* α-alumina in R-3c, no. 167, (V_O + H_i) complex, charge 0, spin 1/2, about C1 symmetry, nucleus: Al with 1 H at 1.81 Å and 5 O at 1.85 to 2.04 Å, 3.6 Å from the atom with the most spin: r²SCAN on HSE06 geometries (remark: this charge is never the stable one; the isotropic part lacks core polarization) isotropic ²⁷Al hyperfine coupling a 43.8 MHz, axial ²⁷Al hyperfine coupling b (A∥ = a + 2b) 3.32 MHz
* aluminum nitride, point defect C_i, charge +3, spin 1/2, about C3v symmetry, nucleus: Al with 3 N at 1.83 to 1.85 Å, 3.86 Å from the atom with the most spin, mean of 3 alike: r²SCAN on HSE06 geometries (remark: this charge is never the stable one; a lower, rearranged state exists; the isotropic part lacks core polarization) isotropic ²⁷Al hyperfine coupling a 5.80 MHz, axial ²⁷Al hyperfine coupling b (A∥ = a + 2b) 1.05 MHz